Computed values

TiAlN2 (titanium aluminum nitride) (No. 141), interstitial Br diffusion, at rest Br takes a site of N and pushes that atom out, at the highest saddle for diffusion in three dimensions, Br next to 4 N and 2 Al and 2 Ti, host Al displaced off the lattice sites
functional: DFT (r2SCAN)
nearest Br–N separation: 2.06 Å
nearest Br–Al separation: 2.12 Å
nearest Br–Ti separation: 2.24 Å
Br–vacancy distance (vacancy on the nearest ideal Al site): 1.29 Å
jump length λ of the bromine atom: 1.39 Å